Simulation summary

Crystal & Symmetry & Case & Functional & Remark & Result \\
\hline
zinc-blende InP & F-43m & Cd on In's site next to N on P's site, charge -1, C3v symmetry, local vibrational mode: the highest of 2, 2-fold degenerate & r2SCAN & - & fraction of the mode's kinetic energy localized on the defect's N atom 0.95 \\
monoclinic Ga2O3 & - & substitutional nitrogen on the oxygen site adjacent to substitutional calcium on the gallium site, charge +3, at a 6-fold site of Ga and a 3-fold site of O, C1 symmetry, local vibrational mode: the highest of 2 & r2SCAN & - & fraction of the mode's kinetic energy localized on the defect's N atom 0.57; squared amplitude of the normalised mass-weighted eigenvector on one O atom at a distance of 1.35 Å from the defect N 0.26; squared amplitude of the normalised mass-weighted eigenvector on one O atom at a distance of 1.37 Å from the defect N 0.16 \\
4H-CSi & P63mc, hexagonal & carbon interstitial adjacent to substitutional vanadium on the silicon site, 4H polytype, charge 0, Cs symmetry, local vibrational mode: the 2nd highest of 3, an asymmetric Si-C-V stretch & r2SCAN & may lie within the host's longitudinal optical band & fraction of the mode's kinetic energy localized on the defect's C atom 0.52; proportion of the vibrational mode's kinetic energy localised on one carbon atom 1.35 Å from the defect's carbon 0.23; kinetic energy fraction of the mode localized on a Si neighbor at 1.74 Å from the defect C 0.15; kinetic energy fraction of the mode localized on a V neighbor at 1.86 Å from the defect C 0.02; angle between the c axis and the displacement of the defect C atom 20 deg \\
hexagonal La2O3 & - & substitutional strontium on the lanthanum site adjacent to substitutional silicon on the lanthanum site, charge 0, C1 but nearly Cs symmetry, local vibrational mode: the highest of 4, mainly a stretch of O-Si & r2SCAN & - & fraction of the mode's kinetic energy localized on the defect's Si atom 0.47; kinetic energy distribution (KED) fraction for the more strongly contributing of 2 O atoms located 1.65 Å from the defect Si 0.39; KE(O)/KE(mode) for O at 1.65 Å from defect Si (lower ratio of 2 such atoms) 0.08; squared amplitude of the normalised mass-weighted eigenvector on one O atom at a distance of 1.66 Å from the defect Si 0.04; angle between the c axis and the displacement of the defect Si atom 83 deg \\
C-type O3Y2 & - & substitutional nitrogen on the oxygen site adjacent to substitutional calcium on the yttrium site, charge +1, C1 symmetry, local vibrational mode: the only one, mainly a stretch of O-N & r2SCAN & - & fraction of the mode's kinetic energy localized on the defect's N atom 0.55; squared amplitude of the normalised mass-weighted eigenvector on one O atom at a distance of 1.40 Å from the defect N 0.44; displacement angle θ relative to ⟨110⟩ (defect N) 10 deg \\
alpha-GaN & - & substitutional boron on the gallium site adjacent to substitutional boron on the gallium site, charge +1, C1 symmetry, local vibrational mode: the 2nd highest of 13 found about its light atoms & r2SCAN & further local modes may be missing & proportion of the vibrational mode's kinetic energy carried by the defect B with the smaller separation from its closest N 0.68; squared amplitude of the normalised mass-weighted eigenvector on one N atom at a distance of 1.53 Å from the defect B 0.13; kinetic energy distribution (KED) fraction for the more strongly contributing of 2 N atoms located 1.52 Å from the defect B 0.08; KE(N)/KE(mode) for N at 1.52 Å from defect B (lower ratio of 2 such atoms) 0.07; angle between the c axis and the displacement of the defect B atom with the shorter nearest-N distance 18 deg \\
ferroelectric orthorhombic HfO2 & - & oxygen interstitial adjacent to a hydrogen interstitial defect, charge -1, at a 3-fold site of O, C1 symmetry, local vibrational mode: the highest of 3, mainly a stretch of O-H & r2SCAN & - & fraction of the mode's kinetic energy localized on the defect's H atom 0.94; fraction of the mode's kinetic energy localized on the defect's O atom 0.06 \\
2H-MoS2 & - & hydrogen interstitial defect adjacent to substitutional rhenium on the molybdenum site, 2H polytype, at the measured lattice, charge 0, Cs symmetry, local vibrational mode: the 3rd highest of 3, a bend or wag of H across its bond to S & r2SCAN & - & fraction of the mode's kinetic energy localized on the defect's H atom 0.97; squared amplitude of the normalised mass-weighted eigenvector on one S atom at a distance of 1.39 Å from the defect H 0.02; angle between the c axis and the displacement of the defect H atom 88 deg \\
2H-WSe2 & P63/mmc & N on Se's site next to N on Se's site, 2H polytype, at the measured lattice, charge 0, Cs symmetry, local vibrational mode: the highest of 8, shared by the defect's N and N & r2SCAN & - & mode kinetic energy fraction on the second of the defect's two N atoms 0.69; fraction of the mode's kinetic energy on one of the two N atoms of the defect 0.28; angle between the c axis and the displacement of the other of the two N atoms in the defect 75 deg \\
rhombohedral LaAlO3 & R-3c & Mg on Al's site next to interstitial H, charge -2, C1 symmetry, local vibrational mode: the 2nd highest of 3 & r2SCAN & may depend on the cell's size and k-points & fraction of the mode's kinetic energy localized on the defect's H atom 0.94; kinetic energy distribution (KED) fraction for the more strongly contributing of 2 O atoms located 2.04 Å from the defect H 0.03; KE(O)/KE(mode) for O at 2.04 Å from defect H (lower ratio of 2 such atoms) 0.02; angle between the c axis and the displacement of the defect H atom 87 deg \\
α-quartz GeO2 & P3121, trigonal & substitutional silicon on the germanium site, charge 0, C2 symmetry, local vibrational mode: the highest of 10 & r2SCAN & may lie within the host's longitudinal optical band & fraction of the mode's kinetic energy localized on the defect's Si atom 0.24; kinetic energy distribution (KED) fraction for the more strongly contributing of 2 O atoms located 1.62 Å from the defect Si 0.19; KE(O)/KE(mode) for O at 1.62 Å from defect Si (lower ratio of 2 such atoms) 0.16; kinetic energy distribution (KED) fraction for the more strongly contributing of 2 O atoms located 1.63 Å from the defect Si 0.14; KE(O)/KE(mode) for O at 1.63 Å from defect Si (lower ratio of 2 such atoms) 0.10; angle between the c axis and the displacement of the defect Si atom 29 deg \\
bixbyite In2O3 & - & oxygen interstitial adjacent to substitutional silicon on the indium site, charge -1, C1 symmetry, local vibrational mode: the 2nd highest of 6 found about its light atoms, mainly a stretch of O-Si & r2SCAN & further local modes may be missing & squared amplitude of the normalised mass-weighted eigenvector on one O atom at a distance of 1.64 Å from the defect Si 0.49; fraction of the mode's kinetic energy localized on the defect's Si atom 0.39; squared amplitude of the normalised mass-weighted eigenvector on one O atom at a distance of 1.66 Å from the defect Si 0.07; fraction of the mode's kinetic energy localized on the defect's O atom 0.02; displacement angle θ relative to ⟨110⟩ (defect Si) 18 deg \\